First-principles data

1. SrNiGe2 (R-3m): r2SCAN ε$_2$ at 3 eV excluding the intraband (Drude) term 8.9, ε$_2$ at 5 eV excluding the intraband (Drude) term 9.4
2. monoclinic Y$_4$GeSbSe$_2$ (P2/m): r2SCAN+rVV10 unscreened free-carrier plasma energy ħω_p 3.71 eV, smallest eigenvalue of the unscreened plasma frequency tensor 3.63 eV, lowest plasmon frequency 0.98 eV, energy width of the transparent range above the plasmon 0.00 eV, fraction of incident sunlight absorbed by an opaque specimen 63 %, T$_{lum}$ (film thickness 10 nm) 43 %
3. rhombohedral Mn$_2$Fe$_3$Nb(PO$_4$)$_6$ (R3): r2SCAN+U shear modulus 55.7 GPa, elastic modulus 147 GPa, lateral contraction ratio ν 0.32, crystal density 3.46 g/cm3, bulk modulus (K) 132 GPa, universal elastic anisotropy (A$_U$) 0.13
4. tetragonal ScNbGe (P4/nmm): r2SCAN stiffness coefficient c$_{11}$ 151 GPa, stiffness coefficient c$_{12}$ 141 GPa, stiffness coefficient c$_{13}$ 65.2 GPa, stiffness coefficient c$_{33}$ 235 GPa, stiffness coefficient c$_{44}$ 65.9 GPa, stiffness coefficient c$_{66}$ 113 GPa
5. hexagonal Sc$_4$MgC$_2$S (P$\bar{6}$m2): r2SCAN ε$_2$ at 3 eV excluding the intraband (Drude) term 7.1, ε$_2$ at 5 eV excluding the intraband (Drude) term 7.6
6. rhombohedral Ti$_3$W(PO$_4$)$_6$ (R3): r2SCAN electron DOS effective mass 10 mₑ, conduction band effective density of states N$_c$ at room temperature 8.1e+20 cm⁻³, energy separation to the next conduction band 0.00 eV, hole effective mass m$_h$* 16 mₑ, m$_h$* (DOS) 18 mₑ, effective density of states for holes at room temperature 2e+21 cm⁻³
7. cubic Cs$_4$Mn$_3$SnBr$_{12}$ (Im$\bar{3}$m): r2SCAN+U+rVV10 Cs 5p PDOS per atom integrated over occupied states 6.0, centre of gravity of the occupied Cs 5p states with respect to the top of the valence band -7.58 eV, Mn 3d PDOS per atom integrated over occupied states 5.2, centre of gravity of the occupied Mn 3d states with respect to the top of the valence band -3.88 eV, Sn 5s PDOS per atom integrated over occupied states 1.9, centre of gravity of the occupied Sn 5s states with respect to the top of the valence band -5.08 eV
8. CoPdSi (P4/nmm): r2SCAN relative change in magnetic moment per unit volumetric strain, (dM/M)/(dV/V) 4.53, bulk modulus (K) 200 GPa
9. rhombohedral Ni$_2$CuAuZn$_4$ (R$\bar{3}$m): r2SCAN C$_{abs}$/V of a small sphere in water (400–700 nm) 22 μm²/μm³, C$_{abs}$/V of a small sphere in water (700–1350 nm) 4.0 μm²/μm³
10. monoclinic CuMnCl$_6$ (C2/m): r2SCAN+U+rVV10 saturation magnetization 0.13 T
11. cubic RaAt$_2$ (Fm$\bar{3}$m): HSE06 computed E$_g$ (direct) 3.74 eV, computed band gap including spin-orbit coupling 2.77 eV, computed SOC-corrected minimum direct gap 2.77 eV
12. cubic YHfRhIr (F$\bar{4}$3m): r2SCAN reflectivity for light of wavelength 450 nm 32 %, reflectivity for light of wavelength 550 nm 40 %, reflectivity for light of wavelength 633 nm 55 %, reflectivity for light of wavelength 650 nm 58 %